Computed values

crystal  case  functional  remark  ⁶⁷Zn C_Q [MHz]  quadrupolar asymmetry parameter ηQ
amorphous InGaZnO4 of low density (5.24 g/cm³)  Zn atom (bonded to 4 O; 3.09 Å from the defect) at an O vacancy holding one H (charge -1; as H on metal; the missing O was bonded to 2 Ga and 1 Zn; nearest metals Ga at 1.8 Å, Zn at 2.0 Å, Ga at 2.8 Å, Zn at 3.1 Å and Zn at 3.6 Å)  DFT (r2SCAN)  such values missed their lab check; a learned potential made the glass; it may ionize in a larger cell; metals trap two of the electrons, and in HSE06 such forms are almost never as stable as charge +1  37.7  0.59